Computed values

[r²SCAN+rVV10] clean Ru(0001) surface, trichloro(cyclopentadienyl)hafnium adsorbed on a full inhibitor layer of (dimethylamino)trimethylsilane (bound by SiMe3(NMe2) → SiC5H14N* + ½ H2; 1.9 per nm²), less one molecule per cell,, 1.57 nm² cell (remark: not checked against measurements): molecular adsorption energy (negative if bound) = -2.84 eV
[ωB97M-V//r²SCAN+rVV10] β-Si3N4(0001) with 6.0 OH/nm² and 6.0 NH/nm², (1,3-cyclohexadiene)(p-cymene)ruthenium adsorbed, 1.50 nm² cell (remark: not checked against measurements; the slab has a lower form): molecular adsorption energy (negative if bound) = -1.02 eV
[r²SCAN+rVV10] SiOCH model surface of methylated a-SiO2 (2.8 Si-CH3/nm², 1.4 OH/nm²), dicarbonyl(cyclopentadienyl)cobalt adsorbed on a full inhibitor layer of bis(dimethylamino)dimethylsilane (bound by SiMe2(NMe2)2 + H* → SiC4H12N* + C2H7N; 0.7 per nm²), 1.45 nm² cell (remark: not checked against measurements; one patch of a glass that a learned potential made; the slab may have a lower form): molecular adsorption energy (negative if bound) = -0.56 eV
[r²SCAN+rVV10] clean W(110) surface, (cyclopentadienyl)tris(dimethylamido)hafnium adsorbed, 1.13 nm² cell (remark: crowded by its periodic images; the adsorbed molecule has a nearly broken bond): molecular adsorption energy (negative if bound) = -4.16 eV
[r²SCAN+rVV10] a-Al2O3 slab with 7.2 surface OH per nm², MoO2Cl2 adsorbed on a full inhibitor layer of ethanethiol (bound by EtSH + OH* → C2H5S* + H2O; 4.5 per nm²), less one molecule per cell,, 1.11 nm² cell (remark: not checked against measurements; one patch of a glass that a learned potential made; the slab has a lower form): molecular adsorption energy (negative if bound) = -1.18 eV